Simulation summary

* trigonal Y2ZrIr3 in P-3m1: r2SCAN+SOC theoretical band gap 0.00 eV